PET-MAD (a learned potential) predicts that a Σ5(210) grain boundary in Mo with C in hole 3 and S for its tight atom has a per-defect segregation energy of -2.03 eV, a grain boundary excess energy of -0.981 J/m² and an excess volume of 0.937 Å.
PET-MAD (a learned potential) predicts that a Σ5 (100) twist boundary in copper with the atom at the spacious site removed has a per-defect segregation energy of -0.714 eV, a grain boundary excess energy of 1.06 J/m² and an excess volume of 0.429 Å.
PET-MAD (a learned potential) gives the Σ13(510) boundary of Cu with S segregated to the compact substitutional site a per-defect segregation energy of -0.703 eV and an excess volume of 0.652 Å.
r2SCAN (on a learned potential's structure, mesh ang: 32) gives the Ru (20-23) GB with S_i (site 1) + O_i (site 2) + O_Ru (tight site) a per-defect segregation energy of -1.84 eV and a grain boundary excess energy of -1.08 J/m².
PET-MAD (a learned potential, grain ang: 18, relaxed ang: 14) gives a (10-13) grain boundary in ruthenium with carbon occupying interstitial position 1 a per-defect segregation energy of -0.982 eV, a grain boundary excess energy of -0.0785 J/m² and an excess volume of 0.262 Å.
PET-MAD (a learned potential) gives a Σ13(134) CSL boundary in Mo with solute C placed interstitially at site no. 3 a per-defect segregation energy of -1.56 eV and an excess volume of 0.210 Å.
PET-OMATPES (a learned potential, grain ang: 18, relaxed ang: 12) predicts that a Σ5(210) grain boundary in Co with B in hole 1 has a per-defect segregation energy of -2.44 eV, a grain boundary excess energy of -1.34 J/m² and an excess volume of 0.450 Å.
PET-MAD (a learned potential) gives a Σ7 twist (0001) grain boundary in Ru with O in hole 1, in a 2-fold cell a per-defect segregation energy of -1.13 eV and an excess volume of 0.171 Å.